| crystal | symmetry | system | method | formation energy E_f of the defect with charge +2 for a Fermi level at the top of the valence band [eV] | formation energy E_f of the defect with charge +1 for a Fermi level at the top of the valence band [eV] | formation energy E_f of the defect with charge 0 for a Fermi level at the top of the valence band [eV] | formation energy E_f of the defect with charge -1 for a Fermi level at the top of the valence band [eV] | formation energy E_f of the defect with charge -2 for a Fermi level at the top of the valence band [eV] |
|---|---|---|---|---|---|---|---|---|
| MgZn₂Te₃ (magnesium zinc telluride) | Cc, no. 9 | Te antisite on the Zn site, 4a site (0.0, 0.25, 0.5), most favorable growth conditions for the defect | r²SCAN+rVV10 with HSE06 band edges | 1.05 | 1.25 | 1.91 | 3.38 | 5.17 |